First-principles data

non-crystalline SiO2 with 4.1 surface OH groups per square nanometer, reaction O-[C3H9Si]* + Hf(MeCp)2Me(OMe) → O-Hf(MeCp)2(OMe)* + [C3H9Si]Me (Hf(MeCp)2Me(OMe) = methoxo(methyl)bis(methylcyclopentadienyl)hafnium) at a full inhibitor layer of (dimethylamino)trimethylsilane (bound by SiMe3(NMe2) + H* → SiC3H9* + C2H7N; 2.8 per nm²), less one molecule per cell,, 1.45 nm² cell by optB88-vdW//r2SCAN+rVV10 (remark: not checked against measurements; an unconfirmed saddle; one patch of a glass that a learned potential made; the slab has a lower form) -> TS energy relative to separated reactants 1.10 eV, reaction barrier from the adsorbed state 2.37 eV